crystal & method & remark & energy of the highest point on the proposed path relative to the adsorbed reactant [eV] \\
\hline
loss of one Cl atom from adsorbed SiCl₂CH₃ to the Si/Ti-terminated Ti₅Si₃(0001) surface, leaving SiClCH₃* and Cl* & r2SCAN+rVV10//rev-vdW-DF2 & the same calculation in rev-vdW-DF2 missed its lab check; run without spin, with rev-vdW-DF2's change with spin added; the program warned about an electronic state; no saddle was found on the path & 0.75 \\